Compound & Space group & System & Functional & Adsorption energy of CO by a learned potential, on a structure that it relaxed and DFT didn't [eV] \\
\hline
HfTi₂N₂ & Immm, no. 71 & (0 1 1) slab & learned potential, on a structure that it relaxed and DFT didn't & -2.26 \\
AlZr₆N₄ & P6₃/mmc, no. 194 & (0001) slab & learned potential, on a structure that it relaxed and DFT didn't & -3.23 \\
Heusler Cu₂HfAl & - & (1 1 0) slab & learned potential, on a structure that it relaxed and DFT didn't & -2.17 \\
NdRh₂As & Cmcm, no. 63 & (1 0 0) slab & learned potential, on a structure that it relaxed and DFT didn't & -1.65 \\
Sr2Rh4SnSb3 & P-4m2 & (103) surface & learned potential, on a structure that it relaxed and DFT didn't & -1.74 \\